## YScIn₂N₄ in P4mm
DFT-r2SCAN results
electron effective mass: 0.34 electron masses